crystal  space group  method  result
In₃GaN₄  Cm, #8  r2SCAN  indium phonon band centre 163 cm⁻¹; gallium phonon band centre 212 cm⁻¹; nitrogen phonon band centre 526 cm⁻¹
CuNb3O8  P21/c  r2SCAN  copper phonon band centre 110 cm⁻¹; niobium phonon band centre 238 cm⁻¹; oxygen phonon band centre 426 cm⁻¹
LaBiSnO6  P-31c  r2SCAN  lanthanum phonon band centre 116 cm⁻¹; bismuth phonon band centre 159 cm⁻¹; tin phonon band centre 206 cm⁻¹; oxygen phonon band centre 409 cm⁻¹
MnTi(SO₄)₃  R3c, #161  r²SCAN+U  manganese phonon band centre 185 cm⁻¹; titanium phonon band centre 321 cm⁻¹; sulfur phonon band centre 684 cm⁻¹; oxygen phonon band centre 508 cm⁻¹
KEuSiS₄  P2₁, #4  r2SCAN  potassium phonon band centre 89 cm⁻¹; europium phonon band centre 95 cm⁻¹; silicon phonon band centre 382 cm⁻¹; sulfur phonon band centre 226 cm⁻¹
YAl2Si2  P-3m1  r2SCAN  yttrium phonon band centre 131 cm⁻¹; aluminum phonon band centre 253 cm⁻¹; silicon phonon band centre 290 cm⁻¹
Y₆PdBr₁₀  P1̄, #2  r²SCAN+rVV10  yttrium phonon band centre 142 cm⁻¹; palladium phonon band centre 171 cm⁻¹; bromine phonon band centre 98 cm⁻¹
YPtSn  P6̄2m, #189  r2SCAN  yttrium phonon band centre 138 cm⁻¹; platinum phonon band centre 92 cm⁻¹; tin phonon band centre 134 cm⁻¹